PBEsol on rescaled r2SCAN geometries gives cleavage through a sheet of Re on Cu sites in the (111) plane of Cu (space group Fm-3m) (4.52 Re per nm² or 1 per 4 primitive cells of the plane, neutral cell, cut between atomic planes 2.06 Å apart) (remark: not checked against measurements; may be of another magnetic state) a change in work of separation per Re solute atom vs. the undoped crystal, without surface relaxation of 0.54 eV, a peak cohesive stress in unrelaxed cleavage, approximated by the stress at r2SCAN's peak-stress opening of 27.0 GPa and a relative change in peak traction compared with the pure crystal, estimated at the r2SCAN peak opening of 13.9 %. PBEsol on rescaled r2SCAN geometries gives cleavage fracture on a (111) plane decorated with Re_Al substitutional defects in Al (aluminum) (space group #225) (3.63 Re per nm² or 1 per 4 primitive cells of the plane, neutral cell, cut between atomic planes 2.30 Å apart) (remark: not checked against measurements) a change in work of separation per Re solute atom vs. the undoped crystal, without surface relaxation of 1.00 eV, a peak cohesive stress in unrelaxed cleavage, approximated by the stress at r2SCAN's peak-stress opening of 16.6 GPa and a relative change in peak traction compared with the pure crystal, estimated at the r2SCAN peak opening of 36.4 %.